At the r2SCAN+SOC level, lanthanum yttrium sulfide [Pnma] shows a spin splitting of the valence band of 0.00 meV, a valence-band spin-splitting coefficient α of 0.00 eV Å, an energy separation of the spin-split conduction bands of 0.00 meV and a conduction-band spin-splitting constant α of 0.00 eV Å. At the r2SCAN+SOC level, K₃Na₂I₅ [Immm] shows a spin splitting of the valence band of 0.00 meV, a valence-band spin-splitting coefficient α of 0.00 eV Å, an energy separation of the spin-split conduction bands of 0.00 meV and a conduction-band spin-splitting constant α of 0.00 eV Å. At the r2SCAN+SOC level, CuAsP [P2₁/c] shows a spin splitting of the valence band of 0.00 meV, a valence-band spin-splitting coefficient α of 0.00 eV Å, an energy separation of the spin-split conduction bands of 0.00 meV and a conduction-band spin-splitting constant α of 0.00 eV Å. According to r2SCAN+SOC, BaPdO₃ [P6₃mc] has a spin splitting of the valence band of 1 meV and an energy separation of the spin-split conduction bands of 0.00 meV. According to r2SCAN+SOC, PbCdI₄ [C2/m] has a spin splitting of the valence band of 0.00 meV, a valence-band spin-splitting coefficient α of 0.00 eV Å, an energy separation of the spin-split conduction bands of 0.00 meV and a conduction-band spin-splitting constant α of 0.00 eV Å. According to r2SCAN+SOC, TiC2N6H12F6 [C2/m] has a spin splitting of the valence band of 0.00 meV, a valence-band spin-splitting coefficient α of 0.00 eV Å, an energy separation of the spin-split conduction bands of 0.00 meV and a conduction-band spin-splitting constant α of 0.00 eV Å. According to r2SCAN+SOC, TlVO₂F₂ [P2₁/m] has a spin splitting of the valence band of 0.00 meV, a valence-band spin-splitting coefficient α of 0.00 eV Å, an energy separation of the spin-split conduction bands of 0.00 meV and a conduction-band spin-splitting constant α of 0.00 eV Å. According to r2SCAN+SOC, CoGaSe₃ [Pnma] has a spin splitting of the valence band of 0.00 meV, a valence-band spin-splitting coefficient α of 0.00 eV Å, an energy separation of the spin-split conduction bands of 0.00 meV and a conduction-band spin-splitting constant α of 0.00 eV Å. According to r2SCAN+SOC, potassium nitrite [P2₁/c] has a spin splitting of the valence band of 0.00 meV, a valence-band spin-splitting coefficient α of 0.00 eV Å, an energy separation of the spin-split conduction bands of 0.00 meV and a conduction-band spin-splitting constant α of 0.00 eV Å. According to r2SCAN+SOC, C₄H₁₀Sb [P-1] has a spin splitting of the valence band of 0.00 meV, a valence-band spin-splitting coefficient α of 0.00 eV Å, an energy separation of the spin-split conduction bands of 0.00 meV and a conduction-band spin-splitting constant α of 0.00 eV Å. At the r2SCAN+SOC level, RbLiHfF₆ [P-31c] shows a spin splitting of the valence band of 0.00 meV, a valence-band spin-splitting coefficient α of 0.00 eV Å, an energy separation of the spin-split conduction bands of 0.00 meV and a conduction-band spin-splitting constant α of 0.00 eV Å. At the r2SCAN+SOC level, Bi₂HgF₁₂ [P-1] shows a spin splitting of the valence band of 0.00 meV, a valence-band spin-splitting coefficient α of 0.00 eV Å, an energy separation of the spin-split conduction bands of 0.00 meV and a conduction-band spin-splitting constant α of 0.00 eV Å. At the r2SCAN+SOC level, LuAgOTe [P4/nmm] shows a spin splitting of the valence band of 0.00 meV, a valence-band spin-splitting coefficient α of 0.00 eV Å, an energy separation of the spin-split conduction bands of 0.00 meV and a conduction-band spin-splitting constant α of 0.00 eV Å. According to r2SCAN+SOC, mercuric bromide [Cmc2₁] has a spin splitting of the valence band of 0.00 meV and an energy separation of the spin-split conduction bands of 0.00 meV. According to r2SCAN+SOC, C₆H₁₀Ag₂I₂N₂S₂ [P-1] has a spin splitting of the valence band of 0.00 meV, a valence-band spin-splitting coefficient α of 0.00 eV Å, an energy separation of the spin-split conduction bands of 0.00 meV and a conduction-band spin-splitting constant α of 0.00 eV Å. According to r2SCAN+SOC, CLYB [Fm-3m] has a spin splitting of the valence band of 0.00 meV, a valence-band spin-splitting coefficient α of 0.00 eV Å, a spin-orbit split-off energy of the conduction band of 0.060 eV, an energy separation of the spin-split conduction bands of 0.00 meV and a conduction-band spin-splitting constant α of 0.00 eV Å.